AlN(0001) with 75% F coverage relative to the top-layer Al sites, surface F atom (bonded to Al; 0.1 Å below the adsorbate-free surface's top heavy atom; one of 4 alike) beside intact adsorbed H2S, coverage 1.00 per nm²
functional: r2SCAN+rVV10
remark: the slab has an unscreened polarization field; a bond of the surface opens
r(F-Al): 1.67 angstrom